Calculated properties

| crystal | space group | method | elastic constant C12 [GPa] | elastic constant C13 [GPa] | elastic constant C33 [GPa] | elastic constant C44 [GPa] | largest local magnetic moment (spin contribution) [Bohr magnetons] | ν (Hill average) |
|---|---|---|---|---|---|---|---|---|
| TiNbMn2 | P4/mmm, no. 123 | PBEsol | 119.6 | 120.7 | 403.7 | 60.25 | 0.278 | 0.324 |